DFT results

According to AMSET without the carriers' screening of phonons (r²SCAN's bands fitted to HSE06's, with spin-orbit coupling), Sr2AuBi (space group Fm-3m) (temperature: 600, bands: hse06, carriers: electrons, doping: 19) has a ratio of POP to total scattering rate for electrons in the pristine crystal at T = 600 K of 89 %, an intrinsic electron–polar-phonon scattering rate at 600 K of 38.9 per ps and a thermoelectric power from AMSET for 10¹⁹ electrons/cm³ at 600 K of -379 uV/K.